## Cu2C4N2H4IBr (space group P1)
BEEF-vdW results
enthalpy of mixing ΔH_mix from the P-1 end members CuC2NH2Br and CuC2NH2I: 1.982 meV per atom